DFT results

r²SCAN+rVV10 predicts that Mg2Si2As3P (C2) has a G of 33 GPa and a modulus of elasticity of 85 GPa. r²SCAN+rVV10 gives ordered Sb2Se2.625S0.375 (P-1) (gap: HSE06, wavelength: 589, thickness: 500) a computed Kane parameter Ep for the transition across the lowest direct bandgap of 0.15 eV.